Computed values

crystal; case; method; remark; result
baddeleyite-type HfO₂; Na in an interstitial position (Naᵢ); r²SCAN with HSE06 band edges; further charges may be stable; "number of unpaired electrons in the +1 charge state 0.00; number of unpaired electrons in the 0 charge state 1"
diamond (C); Cl in an interstitial position (Clᵢ); r²SCAN with HSE06 band edges; -; "number of unpaired electrons in the +1 charge state 0.00; number of unpaired electrons in the 0 charge state 1; number of unpaired electrons in the -1 charge state 0.00"